Calculated properties

## clean Si(100)-p(2×2) asymmetric-dimer surface after addition of 10.2 Cl/nm², one impact of a neutral 15 eV Ar atom, normal incidence, aimed 0.1 Å from the highest atom (Cl), path passing 0.10 Å from Cl 1.0 Å above the top and 1.68 Å from Si at the top, slab at 0 K
r2SCAN molecular dynamics results
remark: not checked against measurements; one trajectory, not a mean
energy along the normal that the reflected Ar lacks to escape: 0.01 eV
lateral kinetic energy of the reflected Ar (as it comes clear): 0.02 eV

## one chlorine atom introduced into the amorphous Ru70Ta30 structure, not ZPE-corrected, mean across cells
PBEsol on rescaled r2SCAN geometries results
remark: not checked against measurements; a most stable site has a host atom moved to another place, and a lower one may have been missed; an unconverged hop may be higher; for H in metallic glasses such barriers are mostly above the measured ones; a learned potential made the glass
activation energy of diffusion: 1.88 eV

## HfF4 in the amorphous phase, ligand transfer F* + TiCl4 → Cl* + TiFCl3, which hands Cl to a top Hf atom (originally bonded to 6 F), surface unit cell of 1.39 nm²
r2SCAN+rVV10 results
remark: this method missed its lab check on barriers; a higher saddle may lie on the way; a lower path may exist; one site of one small amorphous model
activation barrier (from the adsorbed state): 0.16 eV
transition-state energy (relative to the separated reactants): -0.76 eV
reverse barrier (from the adsorbed products): 0.05 eV

## NF3 adsorbed on amorphous HfO2 with 6.7 F per nm², coverage 0.84 per nm², intact
r2SCAN+rVV10 results
remark: one small patch, and a learned potential made the glass; the surface is metastable, as it has a lower form; at best metastable, as a reacted form is lower in r2SCAN+rVV10
shortest bond from adsorbate N to surface Hf: 2.67 Å
largest change in F-N bond length on adsorption: -0.019 Å

## CH3CHCH3* → CH3CCH3* + H* on θ-CuAl2(101) (Al/Cu-terminated)
rev-vdW-DF2 results
C-H distance in the transition state (breaking bond): 1.92 Å
magnitude of the transition state's imaginary frequency (rigid slab): 851 cm-1
net Bader charge on the adsorbate in the transition state: -0.96 e
zero-point correction to the forward barrier: -0.16 eV

## Co(CO)4* dissociation to Co(CO)3* and CO* on the Si-terminated CoSi2(111) surface at a precoverage of 8.1 Cl nm⁻², 1.12 nm² surface supercell
harmonic transition-state theory on RPBE//rev-vdW-DF2 results
remark: the surface itself rearranges; may be too fast, as any rise to the separated fragments isn't counted
log10 of the reaction probability per collision from the gas (300 °C, if the layer doesn't block it): -17.1

## non-crystalline In2O3, O atom (neighbours In at 2.08 Å (which has 5 O), In at 2.12 Å (3 O), In at 2.15 Å (6 O); 2.79 Å from the defect) at an O vacancy (charge 0; the missing O was bonded to 3 In; nearest metals In at 1.8 Å, In at 2.0 Å, In at 2.6 Å, In at 3.5 Å and In at 3.8 Å), broadened by 1 eV, energy scale aligned to the experimental peak of ZnO
r2SCAN with a full core hole results
remark: not checked against measurements; a learned potential made the glass; the structure isn't a minimum in HSE06
peak cross-section of the O K-edge absorption (1st of 2 peaks): 0.81 Mb
peak cross-section of the O K-edge absorption (2nd of 2 peaks): 0.69 Mb

## one helium atom on suspended defect-free monolayer 1H-MoSe2, trapped in its well within the hole
r2SCAN+rVV10 results
distance from the sheet's mid-plane: 0.00 Å
Bader charge of He: -0.09 e
shortest distance from the guest He to the sheet's Mo: 1.81 Å
widening of the opening (mean in-plane move of the nearest atoms away from the guest): 0.16 Å
largest displacement of an atom of the sheet: 0.24 Å
net spin moment: 0.00 μB

## Cl interstitial in an amorphous In-Ga mixed oxide (In:Ga = 1:5 by moles of metal), charge -1, as a chloride ion, with Cl bonded to In at 2.58 Å, Ga at 2.65 Å
r2SCAN meta-GGA results
remark: a learned potential made the glass
highest harmonic wavenumber of the defect's atoms, with the host held: 252 cm-1
Bader charge of that Cl: -0.69 e

## In-Ga-Zn oxide (amorphous, 3:2:1 metal atomic ratio), In atom (bonded to 6 O; 3.86 Å from the defect) at an O vacancy holding two H (charge +2; as one H on metal and a hydroxyl; the missing O was bonded to 1 In, 1 Ga and 1 Zn; nearest metals Zn at 1.9 Å, Ga at 1.9 Å, In at 2.3 Å, Ga at 3.3 Å and In at 3.7 Å)
LAK on r2SCAN geometries results
remark: such values missed their lab check, which had only other elements; a learned potential made the glass
quadrupole coupling C_Q of ¹¹⁵In: 155 MHz

## nickel monoaluminide (Pm-3m, #221), P randomly substituted for Al, 12% of Al sites, equivalent to 6.1 per 100 total lattice sites
DFT (PBEsol) results
density of states at the Fermi level: 0.35 states/(eV atom)

## HF2⁻-mediated Si–Si scission of SiF3-Si(SiH3)2GeH3 (a cluster representing SiGe) in aqueous medium, explicit solvation by 3 further H2O, 1 mol dm⁻³ etchant, by an associative mechanism
PBE0-D3(BJ)/SMD//B3LYP-D4 results
remark: this method missed its lab check
Gibbs energy of the product complex relative to the separated reactants (25 °C): -108.2 kJ/mol

## sodium-doped CdTe (F-43m) with a dopant concentration of 9.0×10²⁰ atoms/cm³ (6.25% of the cadmium replaced), periodic doping, neutral charge state, lattice vectors held at pristine r2SCAN+rVV10 values, SOC off
LAK on r2SCAN geometries results
remark: not checked against measurements
Fermi level below the valence band edge: 0.175 eV
Fermi level below the conduction band edge: 1.703 eV

## gas-phase RuCl4 + CH3 abstraction product complex before separation into RuCl3 and CH3Cl, 2S+1 = 2
ωB97X-D3(BJ) results
remark: a ground state's spin is unsure
entropy at 298 K and 1 bar relative to the separated reactants: -120.9 J/(mol K)

## glassy GeSe, reaction Ge-Se + HCl → Ge-Cl + H-Se of one molecule with one Ge-Se bond, lowest located in a site search for this bond type
r2SCAN on r2SCAN+rVV10 geometries results
remark: barely checked against measurements; a learned potential made the glass; probably about 0.2 eV too low, to judge by coupled cluster on molecules; the molecule may have easier ways to react; the attacked bond doesn't fully break
transition-state energy (relative to the free gas and the empty glass): 0.52 eV

## a-In-Zn-O (cation ratio In:Zn = 5:1), O atom (bonded to 2 In and 1 Zn; to 3 In and 1 Zn without the defect; 2.44 Å from the defect) at interstitial H (charge -1; as H on metal; nearest metals In at 1.9 Å, In at 2.0 Å, Zn at 2.7 Å, In at 2.9 Å and In at 3.5 Å)
HSE06 on r2SCAN geometries results
remark: such values missed their lab check; a learned potential made the glass; usually not the lowest form at this charge; includes a lasting rearrangement of the glass; the sign means little, as η is near 1
quadrupole coupling C_Q of ¹⁷O: 3.17 MHz

## the gas-phase abstraction Rh(EtCp)(CO)2 + O → Rh(cyclo[C(CH2CH2)CHCHCHCH])(CO)2 + OH
ωB97M-V//ωB97X-D3(BJ) results
remark: this method missed its lab check on transition metals' reaction enthalpies
reaction enthalpy at 298 K: -6.6 kJ/mol
Gibbs energy of reaction at 100 °C and 1 bar: -18.8 kJ/mol
Gibbs energy of reaction at 200 °C and 1 bar: -22.5 kJ/mol
Gibbs energy of reaction at 300 °C and 1 bar: -26.4 kJ/mol
Gibbs energy of reaction at 400 °C and 1 bar: -30.4 kJ/mol

## substitutional C on an O site with added H near the amorphous Al2O3/amorphous InGaZnO4 interface, in the amorphous InGaZnO4, 1.2 Å away from interface 1
HISS results
remark: one site in one model; one charge is only metastable; the glass itself may hold the carrier; the passivant doesn't stay bonded at the defect; includes a wider rearrangement of the stack; its depth differs with its charge; the same calculation in HSE06 missed its lab check
transition level above valence band of amorphous InGaZnO4 (+5/+1): 3.62 eV
transition level above valence band of amorphous InGaZnO4 (+1/0): 4.42 eV
transition level above valence band of amorphous InGaZnO4 (+1/-1): 3.93 eV

## In-Ga-Zn oxide (amorphous, 5:1:6 metal atomic ratio), O atom (bonded to 1 In and 3 Zn; 3.97 Å from the defect) at interstitial H (charge +1; as a hydroxyl; nearest metals Zn at 2.4 Å, Ga at 2.6 Å, Zn at 2.6 Å, Zn at 2.7 Å and In at 2.8 Å)
LAK on r2SCAN geometries results
remark: such values missed their lab check; a learned potential made the glass
quadrupole coupling C_Q of ¹⁷O: -2.11 MHz

## fluorinated ZnO(10-10) in the wurtzite structure, 11.9×10¹⁴ F/cm², ligand transfer F* + ZrCl4 → Cl* + ZrFCl3, which hands Cl to a top Zn atom (originally bonded to 4 F and 1 O), surface unit cell of 1.34 nm²
RPBE//r2SCAN+rVV10 results
remark: not checked against measurements; other bonds change too; the surface is metastable, as it has a lower form
adsorption energy before reaction (negative if bound): 0.05 eV

## clean Au(111) slab, surface unit cell of 0.87 nm²
RPBE//r2SCAN+rVV10 results
work function: 4.99 eV

## hcp-Ru STGB (10-12)[1-210] with Ar solute, area per solute atom of 0.69 nm²
DFT (PBEsol) results
remark: only its sign in r2SCAN was checked against measurements
Rice-Wang change in the work of separation per solute atom (negative if embrittling) (solute left where the cleavage finds it): -5.04 eV

## wurtzite AlN (P63mc), interstitial C, charge -2
PBEsol (partly with r2SCAN force constants) + T-matrix results
remark: not checked against measurements; the defect's scattering is probably a little low; a charged defect's resonance can depend on the cell's size; from a small supercell, whose images affect the defect strongly
lowest resonant phonon-scattering frequency (sharp or broad, from the scattering phase shifts): 5.5 THz

## aluminum antimonide (F-43m, #216), Mn interstitial defect
DD-RSH-CAM results
remark: a lower state may be missing; spin-orbit coupling matters here, and is left out; a less sure level; less sure for a partly filled d or f shell; this method missed its lab check
transition level above valence band (+2/+1): 0.91 eV
transition level below conduction band (+2/+1): 0.88 eV